First-principles data

## Sr₃B₂S₆ (C2/m)
hybrid DFT (HSE06) results
calculated Eg (direct): 3.24 eV
calculated Eg^SOC: 3.00 eV

## TaFe4Ga (F-43m)
DFT (r2SCAN) results
principal component of the electric field gradient at the tantalum site: 0.00 ×10²¹ V/m²
principal component of the electric field gradient at the iron site: -9.33 ×10²¹ V/m²
EFG asymmetry parameter η at the Fe site: 0.00
principal component of the electric field gradient at the gallium site: 0.00 ×10²¹ V/m²

## PbSe3 (P21/m)
r2SCAN+rVV10 results
elastic stiffness constant C11: 70.4 GPa
elastic stiffness constant C12: 4.6 GPa
elastic stiffness constant C13: 2.2 GPa
elastic stiffness constant C22: 47.3 GPa
elastic stiffness constant C23: 18.9 GPa
elastic stiffness constant C33: 25.1 GPa

## KTl₂MoCl₆ (R3̄m)
r2SCAN+U+rVV10 results
cell volume per atom: 32.1 A^3/atom

## Fe2Ni2Ga (R-3m)
DFT (r2SCAN) results
Fe–Ni nearest-neighbor distance: 2.45 Å
Ni–Ga nearest-neighbor distance: 2.45 Å

## BaThWN₄ (P2₁/m)
DFT (r2SCAN) results
cell volume per atom: 19.1 A^3/atom

## ScZnGa₅ (P4/mmm)
DFT (r2SCAN) results
cell volume per atom: 17.6 A^3/atom

## C₈H₆Br₄ (P2₁/c)
r2SCAN+rVV10 results
density of states effective mass for electrons: 9.3 m_0
effective density of states in the conduction band at 300 K: 7.1e+20 per cm³
energy of the next conduction band above the lowest one: 0.00 eV
hole mass: 2.8 m_0
density-of-states mass md* for holes: 5.7 m_0
valence-band effective DOS at 300 K: 3.4e+20 per cm³

## Rh₈SnSb₂ (Immm)
hybrid DFT (HSE06) results
calculated E_gap: 0.00 eV

## Cs2Rb5O2Cl3 (I4/mmm)
r2SCAN+rVV10 results
in-plane electron effective mass m*ab: 0.43 m_0
electron effective mass me* along the c direction: 0.48 m_0

## La₂RhPdP₂O₂ (P4̄m2)
DFT (r2SCAN) results
unscreened free-electron (Drude) plasma energy: 3.88 eV
minimum unscreened plasma energy over polarizations: 0.34 eV
lowest plasmon energy: 1.62 eV
width of the transparency window above the plasmon: 0.02 eV
solar absorptance of an opaque sample: 58 %
luminous transmittance of a 10 nm thick film: 48 %

## Ce2Fe17C3 (R-3m)
DFT (r2SCAN) results
cell volume per atom: 12.7 A^3/atom